DFT results

With DFT (PBEsol), we obtain for tetragonal Ag2TcFCl5 (I4mm, #107) a formation energy of -0.7 eV per atom.
Calculations on hexagonal CaNi3Si2 (P6/mmm, #191) with r²SCAN+rVV10 (remark: doubtful: it includes the strain energy of another functional's geometry) yield a formation energy of -0.6 eV per atom.
With DFT-LDA, we obtain for TaHf2Se6 (C2/m) (remark: doubtful: it includes the strain energy of another functional's geometry) a formation energy of -1.1 eV per atom.
With DFT (PBEsol), we obtain for tetragonal SrAg2Al2 (P4/nmm, #129) a formation energy of -0.3 eV per atom.
Calculations on rhombohedral Sr2OsRhO6 (R-3, #148) with mBEEF (remark: doubtful: it includes the strain energy of another functional's geometry) yield a formation energy of -1.9 eV per atom.
With DFT-LDA, we obtain for trigonal Ta2WS4Te2 (P3m1, #156) (remark: doubtful: it includes the strain energy of another functional's geometry) a formation energy of -0.8 eV per atom.
With MACE-MPA-0 (machine-learned potential), we obtain for tetragonal MnCo2Ni9 (I4/mmm, #139) (I4/mmm ordered phase, 67% dissimilar pairs) a formation energy of 0.0 eV per atom.
Calculations on rhombohedral Au4In2Sn (R-3m, #166) with vdW-DF-cx (remark: doubtful: it includes the strain energy of another functional's geometry) yield a formation energy of 0.0 eV per atom.
With DFT (PBEsol), we obtain for cubic CoAuAgIn (F-43m, #216) (remark: not the ground state) a formation energy of 0.1 eV per atom.
Calculations on SnGaBr5 (Immm) with DFT (PBEsol) yield a formation energy of -0.8 eV per atom.
Calculations on Co2Pd2SbAs (P4mm) with vdW-DF-cx (remark: doubtful: it includes the strain energy of another functional's geometry) yield a formation energy of -0.2 eV per atom.
Calculations on TaNb2Si2 (P4/mbm) with DFT-LDA (remark: doubtful: it includes the strain energy of another functional's geometry) yield a formation energy of -0.7 eV per atom.
With PET-OMat-S (machine-learned potential), we obtain for rhombohedral PdCu2Cd2 (R-3m, #166) a formation energy of -0.1 eV per atom.
With vdW-DF-cx, we obtain for monoclinic Au8AgSn2 (C2/m, #12) (remark: doubtful: it includes the strain energy of another functional's geometry) a formation energy of 0.0 eV per atom.
With r2SCAN meta-GGA, we obtain for cubic Sr3NiO4 (Pm-3m, #221) (remark: not the ground state) a formation energy of -2.3 eV per atom.
With vdW-DF-cx, we obtain for tetragonal Al2Ge2O7 (P43212, #96) (remark: doubtful: it includes the strain energy of another functional's geometry) a formation energy of -2.2 eV per atom.
Calculations on MgCdHgS3 (C222) with HSE06 hybrid DFT yield a formation energy of -0.8 eV per atom.
Calculations on Cd4BeS5 (R3m) with PET-MAD-S 1.6 (machine-learned potential) yield a formation energy of -0.8 eV per atom.
Calculations on orthorhombic V3C (Pnma, #62) with DFT (PBEsol) yield a formation energy of -0.4 eV per atom.
Calculations on tetragonal MnCu5P (P4/mmm, #123) with DFT (PBEsol) yield a formation energy of 0.1 eV per atom.
With r2SCAN meta-GGA, we obtain for MgIrLi2 (P4/mmm) a formation energy of -0.1 eV per atom.
Calculations on monoclinic Y2ScGaN4 (C2, #5) with DFT-LDA (remark: doubtful: it includes the strain energy of another functional's geometry) yield a formation energy of -1.8 eV per atom.
With DFT (PBEsol), we obtain for orthorhombic LiAlZr2O6 (Pmm2, #25) a formation energy of -2.9 eV per atom.
With DFT (PBEsol), we obtain for AuPd2NiSn2 (P3m1) a formation energy of -0.3 eV per atom.
With DFT-LDA, we obtain for tetragonal Cs2HfClBr5 (I4mm, #107) (remark: doubtful: it includes the strain energy of another functional's geometry) a formation energy of -2.0 eV per atom.
With MACE-MPA-0 (machine-learned potential), we obtain for monoclinic gold monosulfide (C2/m, #12) (remark: doubtful: it includes the strain energy of another functional's geometry) a formation energy of -0.1 eV per atom.
With r2SCAN meta-GGA, we obtain for tetragonal BaCdAg2Te2F2 (P4mm, #99) a formation energy of -1.5 eV per atom.
Calculations on Hf4Ta4MnFe7 (P-43m) with SevenNet-l3i5 (machine-learned potential) yield a formation energy of -0.3 eV per atom.
With BEEF-vdW, we obtain for InGa3Al4Se8 (P3m1) (remark: doubtful: it includes the strain energy of another functional's geometry) a formation energy of -0.6 eV per atom.
With DFT-LDA, we obtain for orthorhombic CoPt2Cu3 (Pmmm, #47) a formation energy of -0.1 eV per atom.
Calculations on tetragonal ScRhInAl4 (P4/mmm, #123) with DFT (PBEsol) yield a formation energy of -0.6 eV per atom.
With HSE06 hybrid DFT, we obtain for Hf5Ga4 (P63/mcm) a formation energy of -0.5 eV per atom.